Simulation summary

crystal  symmetry  system  theory  result
Fe2Al  I41/amd  -  PBEsol+DMFT  highest long-lived on-site d-electron moment in the paramagnetic (PM) phase 1.831 Bohr magnetons; maximum short-time (τ = 0) d-shell moment 2.347 Bohr magnetons
Nb2GaC MAX phase  P63/mmc  -  PBEsol+DMFT  highest long-lived on-site d-electron moment in the paramagnetic (PM) phase 0.047 Bohr magnetons; maximum short-time (τ = 0) d-shell moment 1.692 Bohr magnetons
Ti6Co5Ir  Immm  -  PBEsol+DMFT  highest long-lived on-site d-electron moment in the paramagnetic (PM) phase 0.535 Bohr magnetons; maximum short-time (τ = 0) d-shell moment 1.617 Bohr magnetons; quasiparticle mass enhancement 1/Z 1.661
Ni4Cu  I4/m  -  PBEsol+DMFT  highest long-lived on-site d-electron moment in the paramagnetic (PM) phase 0.305 Bohr magnetons; maximum short-time (τ = 0) d-shell moment 1.024 Bohr magnetons; quasiparticle mass enhancement 1/Z 2.227
Mn2Rh6B  Fm-3m  neutral interstitial B, 36-atom supercell  PBEsol+DMFT  highest long-lived on-site d-electron moment in the paramagnetic (PM) phase 3.911 Bohr magnetons; maximum short-time (τ = 0) d-shell moment 4.029 Bohr magnetons
B2 CoAl  -  -  PBEsol+DMFT  highest long-lived on-site d-electron moment in the paramagnetic (PM) phase 0.150 Bohr magnetons; maximum short-time (τ = 0) d-shell moment 1.313 Bohr magnetons
YCu3O4  Pm-3n  -  PBEsol+DMFT  highest long-lived on-site d-electron moment in the paramagnetic (PM) phase 0.163 Bohr magnetons; maximum short-time (τ = 0) d-shell moment 0.661 Bohr magnetons
CaNiN  P42/mmc  -  PBEsol+DMFT  highest long-lived on-site d-electron moment in the paramagnetic (PM) phase 0.189 Bohr magnetons; maximum short-time (τ = 0) d-shell moment 1.031 Bohr magnetons